Calculations on an ordered alloy with Mn on 1 of 8 Al sites in AlN [P63mc] (wurtzite structure, neutral Al7MnN8 cell of symmetry P3m1, in shear on (10-10) along [-12-10], other stresses relaxed) with DFT-r2SCAN yield a length of the most stretched Mn–N bond at 0% shear strain of 2.025 Å, a length of the most stretched Mn–N bond at 1.4% shear strain of 2.026 Å, a length of the most stretched Mn–N bond at 3.5% shear strain of 2.029 Å, a length of the most stretched Mn–N bond at 7% shear strain of 2.036 Å, a length of the most stretched Mn–N bond at 10.5% shear strain of 2.044 Å and a length of the most stretched Mn–N bond at 14% shear strain of 2.054 Å.